First-principles data

LaCePt8 (space group P4/mmm), 1 + 1 superlattice
functional: r2SCAN meta-GGA
power reflection coefficient at 589 nm: 59.81 %
k (589 nm): 3.828
real part of the complex refractive index at 193 nm: 1.335
k (193 nm): 2.048

Fe2Pd4CuAg (space group P4/mmm), 1 + 1 superlattice
functional: WC
magnetization M: 0.9 μ_B/atom

NbRu2Ti (space group P4/mmm)
functional: RPA@r2SCAN
ΔE_f: -0.5 eV/atom

Ag6InSn (space group Cmme), 2 + 2 superlattice
functional: r2SCAN meta-GGA
average distance between Sn and its 12 nearest neighbours: 2.984 Å

ordered InSe0.5S0.5 (space group P4/mmm), 3 + 3 superlattice
functional: MACE-MPA-0 (machine-learned potential)
atomic volume: 25 Å³/atom

La2CoNi (space group P-3m1), 1 + 1 superlattice
functional: MACE-MPA-0 (machine-learned potential)
atomic volume: 23 Å³/atom

BeCu2SiSe2S2 (space group Amm2), 1 + 1 superlattice
functional: SCAN
remark: doubtful: it includes the strain energy of another functional's geometry
ΔE_f: -0.5 eV/atom

MgCu2SnSe4 (space group P-42m)
functional: DFT-LDA
ΔE_f: -0.5 eV/atom